Calculated properties

WC predicts that a (110)-oriented surface of fluorite-type AuIn2 (11.8 Å film) has a density of states within about 0.2 eV of the Fermi level of 0.417 states/eV per atom.
PBEsol predicts that ScZnAlO4 (space group R3m, #160) has a mean electron effective mass of 0.31 electron masses.
PBEsol gives N_O (next to 2 Ge and 1 Si) in GeSiO4 (space group Cmmm, #65) (1 in 16) a theoretical widest gap near the Fermi level of 2.277 eV and a theoretical gap between filled and empty levels of 0.438 eV.
HSE06 gives Ti2Ni2AlP (space group R3m, #160) a theoretical widest gap near the Fermi level of 0.679 eV and a theoretical gap between filled and empty levels of 0.679 eV.
PET-MAD-S 1.6 (machine-learned potential) predicts that Pb2SnSe2Te (space group Imm2) has a formation energy of -0.5 eV per atom.
LDA gives Br substituting for Se in Ga4SeS3 (space group P3m1) (under -2.4% of biaxial strain in the (0001) plane, 1 in 4) (remark: doubtful: the moment doesn't fit the electron count, so bands are partly filled on this k-mesh) a net spin moment of the cell of 0.777 μB and a largest spin moment on one atom of 0.046 μB.
PET-MAD-S 1.6 (machine-learned potential) gives the (001) surface of CaZnF4 (space group I41/a) (8.2 Å film) a surface energy of 0.6 J/m².
PBEsol gives a (010)-oriented surface of Ni2SiGe (space group Pmc2_1, #26) (16.9 Å film) a surface energy of 2.3 J/m².